Computed values

With DFT (r2SCAN), we obtain for an O atom (bonded to 1 In and 2 Ga; 2.41 Å from the defect) at an O vacancy with two H 4.2 and 7.2 Å away (charge +2; as one H on metal and a hydroxyl; the missing O was bonded to 3 Ga; the metals nearest to the vacant site are Ga at 1.9 Å, Ga at 2.2 Å, Ga at 2.3 Å, Ga at 3.0 Å and Ga at 3.0 Å) in In-Ga-O in the amorphous phase (In:Ga at. ratio 1:5) (remark: such values missed their lab check; a learned potential made the glass) a quadrupole coupling C_Q of ¹⁷O of 4.45 MHz and a field-gradient asymmetry η of 0.70. With LAK on r²SCAN geometries, we obtain for an O atom (bonded to 2 In and 2 Zn; 3.93 Å from the defect) at an O vacancy (charge +2; the missing O was bonded to 2 In and 1 Ga; nearest metals Ga at 2.1 Å, In at 2.3 Å, In at 3.2 Å, In at 3.2 Å and Zn at 4.0 Å) in amorphous InGaZnO4 of low density (4.75 g/cm³) (remark: such values missed their lab check; a learned potential made the glass; includes a lasting rearrangement of the glass) a quadrupole coupling C_Q of ¹⁷O of 2.02 MHz. Calculations on an O atom (bonded to 4 Zn; 3.83 Å from the defect) at an O vacancy holding one H (charge -1; as H on metal; the missing O was bonded to 3 Ga; nearest metals Ga at 1.5 Å, Ga at 1.9 Å, Ga at 2.0 Å, Zn at 2.5 Å and Zn at 3.4 Å) in amorphous Ga-Zn oxide (Ga:Zn = 1:2) with DFT (r2SCAN) (remark: such values missed their lab check; a learned potential made the glass; it may ionize in a larger cell; metals trap two of the electrons, and in HSE06 such forms are almost never as stable as charge +1) yield a quadrupole coupling C_Q of ¹⁷O of -0.70 MHz and a field-gradient asymmetry η of 0.17. Calculations on an O atom (bonded to 2 Ga and 1 Zn; 2.52 Å from the defect) at an O vacancy (charge +2; the missing O was bonded to 2 In and 1 Zn; nearest metals In at 2.2 Å, In at 2.3 Å, Zn at 2.5 Å, Zn at 2.9 Å and Ga at 3.5 Å) in amorphous multicomponent oxide with In, Ga and Zn cations in a mole ratio of 2:1:2 with DFT (r2SCAN) (remark: such values missed their lab check; a learned potential made the glass) yield a quadrupole coupling C_Q of ¹⁷O of 5.31 MHz and a field-gradient asymmetry η of 0.45. Calculations on an O atom (of a hydroxyl; neighbours In at 2.15 Å (which has 6 O), In at 2.16 Å (5 O); H at 0.978 Å; 0.98 Å from the defect) at interstitial H (charge -1; as a hydroxyl; nearest metals In at 2.6 Å, In at 2.7 Å, In at 2.8 Å, Zn at 3.2 Å and In at 3.2 Å) in amorphous multicomponent oxide with In, Ga and Zn cations in a mole ratio of 4:1:1 with DFT (r2SCAN) (remark: such values missed their lab check; a learned potential made the glass; it may ionize in a larger cell; metals trap two of the electrons, and in HSE06 such forms are almost never as stable as charge +1) yield a quadrupole coupling C_Q of ¹⁷O of -6.25 MHz and a field-gradient asymmetry η of 0.73. Calculations on an O atom (bonded to 3 In and 1 Zn at 1.92 to 2.34 Å) in amorphous multicomponent oxide with In, Ga and Zn cations in a mole ratio of 3:1:1 (sample 5, generated by quenching, no defect introduced) with LAK on r²SCAN geometries (remark: such values missed their lab check; a learned potential made the glass) yield a quadrupole coupling C_Q of ¹⁷O of 1.60 MHz. Calculations on an O atom (bonded to 3 In at 2.11 to 2.20 Å) in amorphous In-Ga-Zn oxide (In:Ga:Zn = 5:1:6) (defect-free, quenched sample 6) with LAK on r²SCAN geometries (remark: such values missed their lab check; a learned potential made the glass) yield a quadrupole coupling C_Q of ¹⁷O of 3.29 MHz. With LAK on r²SCAN geometries, we obtain for an O atom (bonded to 1 Ga and 2 Zn; to 1 Ga and 3 Zn without the defect; 2.78 Å from the defect) at interstitial H (charge -1; as a hydroxyl; nearest metals Zn at 2.3 Å, Zn at 2.3 Å, Zn at 2.6 Å, Zn at 2.7 Å and In at 2.8 Å) in amorphous multicomponent oxide with In, Ga and Zn cations in a mole ratio of 1:3:6 (remark: such values missed their lab check; a learned potential made the glass; metals trap two of the electrons, and in HSE06 such forms are almost never as stable as charge +1) a quadrupole coupling C_Q of ¹⁷O of 4.06 MHz. Calculations on an O atom (bonded to 4 In; 2.65 Å from the defect) at interstitial H (charge +1; as a hydroxyl; nearest metals In at 2.4 Å, In at 2.6 Å, In at 2.7 Å, In at 2.9 Å and In at 3.0 Å) in amorphous In2O3 with DFT (r2SCAN) (remark: such values missed their lab check; a learned potential made the glass) yield a quadrupole coupling C_Q of ¹⁷O of -2.11 MHz and a field-gradient asymmetry η of 0.83. Calculations on an O atom (bonded to 1 Ga and 3 Zn; 3.31 Å from the defect) at an O vacancy with one H 2.8 Å away (charge -1; as H on metal; the missing O was bonded to 2 Ga and 1 Zn; the metals nearest to the vacant site are Ga at 1.5 Å, Zn at 1.9 Å, Ga at 2.1 Å, Zn at 3.3 Å and Ga at 3.4 Å) in Ga-Zn-O in the amorphous phase (Ga:Zn at. ratio 1:1) with DFT (r2SCAN) (remark: such values missed their lab check; a learned potential made the glass; metals trap two of the electrons) yield a quadrupole coupling C_Q of ¹⁷O of -3.27 MHz and a field-gradient asymmetry η of 0.65. Calculations on an O atom (neighbours Ga at 1.91 Å (which has 4 O), Ga at 1.98 Å (5 O), In at 2.27 Å (6 O), In at 2.40 Å (3 O); 2.51 Å from the defect) at an O vacancy with one H 2.6 Å away (charge -1; as H on metal; the missing O was bonded to 2 In and 1 Ga; the metals nearest to the vacant site are In at 1.4 Å, In at 1.9 Å, Ga at 2.2 Å, In at 3.4 Å and In at 3.4 Å) in In-Ga-O in the amorphous phase (In:Ga at. ratio 2:1) with LAK on r²SCAN geometries (remark: such values missed their lab check; a learned potential made the glass; metals trap two of the electrons, and in HSE06 such forms are almost never as stable as charge +1) yield a quadrupole coupling C_Q of ¹⁷O of -4.26 MHz and a field-gradient asymmetry η of 0.58. Calculations on an O atom (bonded to 4 In at 2.08 to 2.37 Å) in In-Zn-O in the amorphous phase (In:Zn at. ratio 5:1) (sample 4, generated by quenching, no defect introduced) with LAK on r²SCAN geometries (remark: such values missed their lab check; a learned potential made the glass) yield a quadrupole coupling C_Q of ¹⁷O of 3.05 MHz. Calculations on an O atom (bonded to 1 Ga and 3 Zn; to 1 Ga and 2 Zn without the defect; 2.77 Å from the defect) at an O vacancy with one H 4.1 Å away (charge -1; as H on metal; the missing O was bonded to 2 Ga and 1 Zn; the metals nearest to the vacant site are Zn at 1.3 Å, Ga at 1.4 Å, Ga at 2.5 Å, Ga at 3.3 Å and Ga at 3.7 Å) in Ga-Zn-O in the amorphous phase (Ga:Zn at. ratio 2:1) with DFT (r2SCAN) (remark: such values missed their lab check; a learned potential made the glass; metals trap two of the electrons; includes a lasting rearrangement of the glass) yield a quadrupole coupling C_Q of ¹⁷O of 4.01 MHz and a field-gradient asymmetry η of 0.62. With HSE06 on r²SCAN geometries, we obtain for an O atom (bonded to 3 Ga; to 2 Ga and 1 Zn without the defect; 3.83 Å from the defect) at an O vacancy holding one H (charge -1; as H on metal; the missing O was bonded to 2 Ga and 1 Zn; nearest metals Ga at 1.4 Å, Ga at 1.8 Å, Zn at 2.8 Å, Ga at 3.2 Å and Ga at 3.3 Å) in amorphous Ga-Zn oxide (Ga:Zn = 5:1) (remark: such values missed their lab check; a learned potential made the glass; metals trap two of the electrons; the sign means little, as η is near 1) a quadrupole coupling C_Q of ¹⁷O of 5.13 MHz. Calculations on an O atom (bonded to 3 In and 1 Ga at 2.00 to 2.26 Å) in amorphous In-Ga oxide (In:Ga = 3:1) (defect-free, quenched sample 5) with r²SCAN with semicore states (remark: such values missed their lab check; a learned potential made the glass) yield a quadrupole coupling C_Q of ¹⁷O of -0.84 MHz. With DFT (r2SCAN), we obtain for an O atom (bonded to 2 In, 1 Ga and 1 Zn; 3.40 Å from the defect) at an O vacancy (charge 0; the missing O was bonded to 1 In and 2 Zn; nearest metals Zn at 1.8 Å, In at 1.8 Å, Zn at 1.8 Å, In at 3.4 Å and In at 3.4 Å) in amorphous multicomponent oxide with In, Ga and Zn cations in a mole ratio of 1:3:2 (remark: such values missed their lab check; a learned potential made the glass) a quadrupole coupling C_Q of ¹⁷O of -2.36 MHz and a field-gradient asymmetry η of 0.86. With HSE06 on r²SCAN geometries, we obtain for an O atom (bonded to 3 Ga; to 4 Ga without the defect; 3.60 Å from the defect) at interstitial H (charge -1; as a hydroxyl; nearest metals Ga at 2.5 Å, Zn at 2.5 Å, Ga at 2.5 Å, Ga at 2.5 Å and Ga at 2.7 Å) in amorphous In-Ga-Zn oxide (In:Ga:Zn = 1:4:1) (remark: such values missed their lab check; a learned potential made the glass; metals trap two of the electrons, and in HSE06 such forms are almost never as stable as charge +1; includes a lasting rearrangement of the glass; the sign means little, as η is near 1) a quadrupole coupling C_Q of ¹⁷O of -4.56 MHz. Calculations on an O atom (bonded to 2 In and 2 Zn; 3.30 Å from the defect) at an O vacancy (charge +2; the missing O was bonded to 1 In and 3 Zn; nearest metals Zn at 2.0 Å, Zn at 2.1 Å, Zn at 2.5 Å, In at 2.8 Å and In at 2.9 Å) in In-Zn-O in the amorphous phase (In:Zn at. ratio 1:2) with HSE06 on r²SCAN geometries (remark: such values missed their lab check; a learned potential made the glass; includes a lasting rearrangement of the glass) yield a quadrupole coupling C_Q of ¹⁷O of -4.21 MHz. With HSE06 on r²SCAN geometries, we obtain for an O atom (bonded to 4 Zn; 3.80 Å from the defect) at an O vacancy holding one H (charge -1; as H on metal; the missing O was bonded to 5 Zn; nearest metals Zn at 2.0 Å, Zn at 2.0 Å, Zn at 2.2 Å, Zn at 2.4 Å and Zn at 2.5 Å) in amorphous Ga-Zn oxide (Ga:Zn = 1:5) (remark: such values missed their lab check; a learned potential made the glass; it may ionize in a larger cell; metals trap two of the electrons, and in HSE06 such forms are almost never as stable as charge +1) a quadrupole coupling C_Q of ¹⁷O of -2.78 MHz. Calculations on an O atom (bonded to 2 In and 1 Zn; 2.88 Å from the defect) at an O vacancy holding one H (charge +1; as H on metal; the missing O was bonded to 3 In and 1 Zn; nearest metals In at 2.2 Å, In at 2.3 Å, Zn at 2.7 Å, In at 2.7 Å and Zn at 3.6 Å) in amorphous multicomponent oxide with In, Ga and Zn cations in a mole ratio of 10:1:1 with DFT (r2SCAN) (remark: such values missed their lab check; a learned potential made the glass) yield a quadrupole coupling C_Q of ¹⁷O of -5.87 MHz and a field-gradient asymmetry η of 0.68. Calculations on an O atom (bonded to 2 In and 2 Zn; 1.93 Å from the defect) at an O vacancy (charge +2; the missing O was bonded to 3 In and 1 Zn; nearest metals In at 2.0 Å, Zn at 2.3 Å, In at 2.4 Å, In at 2.7 Å and In at 3.5 Å) in In-Zn-O in the amorphous phase (In:Zn at. ratio 1:3) with HSE06 on r²SCAN geometries (remark: such values missed their lab check; a learned potential made the glass; includes a lasting rearrangement of the glass) yield a quadrupole coupling C_Q of ¹⁷O of -2.28 MHz. With LAK on r²SCAN geometries, we obtain for an O atom (bonded to 3 In; 3.86 Å from the defect) at an O vacancy holding two H (charge 0; as two H on metals; the missing O was bonded to 1 In and 2 Ga; nearest metals Ga at 2.0 Å, In at 2.1 Å, Ga at 2.5 Å, In at 3.0 Å and Ga at 3.4 Å) in amorphous multicomponent oxide with In, Ga and Zn cations in a mole ratio of 2:3:1 (remark: such values missed their lab check; a learned potential made the glass) a quadrupole coupling C_Q of ¹⁷O of 4.50 MHz. Calculations on an O atom (bonded to 1 In and 2 Ga at 1.89 to 2.12 Å) in In-Ga-O in the amorphous phase (In:Ga at. ratio 1:1) (sample 7, generated by quenching, no defect introduced) with r²SCAN with semicore states (remark: such values missed their lab check; a learned potential made the glass) yield a quadrupole coupling C_Q of ¹⁷O of 4.76 MHz. Calculations on an O atom (bonded to 3 In at 2.10 to 2.18 Å) in amorphous In-Zn oxide (In:Zn = 2:1) (defect-free, quenched sample 8) with r²SCAN with semicore states (remark: such values missed their lab check; a learned potential made the glass) yield a quadrupole coupling C_Q of ¹⁷O of 4.34 MHz. With HSE06 on r²SCAN geometries, we obtain for an O atom (bonded to 2 In and 1 Ga; 3.79 Å from the defect) at interstitial H (charge -1; as a hydroxyl; nearest metals In at 2.5 Å, In at 2.5 Å, Ga at 2.5 Å, Ga at 2.6 Å and In at 2.6 Å) in In-Ga-O in the amorphous phase (In:Ga at. ratio 1:2) (remark: such values missed their lab check; a learned potential made the glass; metals trap two of the electrons, and in HSE06 such forms are almost never as stable as charge +1) a quadrupole coupling C_Q of ¹⁷O of 5.19 MHz. With LAK on r²SCAN geometries, we obtain for an O atom (of a hydroxyl; neighbours Ga at 1.89 Å (which has 5 O), Zn at 2.00 Å (4 O); H at 0.976 Å; 0.98 Å from the defect) at interstitial H (charge +1; as a hydroxyl; nearest metals Ga at 2.4 Å, Zn at 2.6 Å, Ga at 2.7 Å, Ga at 3.3 Å and In at 3.4 Å) in amorphous multicomponent oxide with In, Ga and Zn cations in a mole ratio of 1:2:1 (remark: such values missed their lab check; a learned potential made the glass; the sign means little, as η is near 1) a quadrupole coupling C_Q of ¹⁷O of -6.20 MHz and a field-gradient asymmetry η of 0.81. Calculations on an O atom (bonded to 3 Ga; 3.40 Å from the defect) at an O vacancy holding one H (charge -1; as H on metal; the missing O was bonded to 3 Ga; nearest metals Ga at 1.9 Å, Ga at 1.9 Å, Ga at 2.0 Å, Ga at 2.6 Å and Ga at 3.2 Å) in amorphous Ga2O3 with DFT (r2SCAN) (remark: such values missed their lab check; a learned potential made the glass; metals trap two of the electrons) yield a quadrupole coupling C_Q of ¹⁷O of 4.98 MHz and a field-gradient asymmetry η of 0.08. With r²SCAN with semicore states, we obtain for an O atom (bonded to 1 In, 1 Ga and 1 Zn at 1.83 to 2.19 Å) in amorphous multicomponent oxide with In, Ga and Zn cations in a mole ratio of 2:1:1 (sample 8, generated by quenching, no defect introduced) (remark: such values missed their lab check; a learned potential made the glass; the sign means little, as η is near 1) a quadrupole coupling C_Q of ¹⁷O of 3.46 MHz. With r²SCAN with semicore states, we obtain for an O atom (bonded to 1 In, 1 Ga and 1 Zn at 1.86 to 2.08 Å) in amorphous multicomponent oxide with In, Ga and Zn cations in a mole ratio of 2:1:3 (sample 5, generated by quenching, no defect introduced) (remark: such values missed their lab check; a learned potential made the glass) a quadrupole coupling C_Q of ¹⁷O of 5.12 MHz.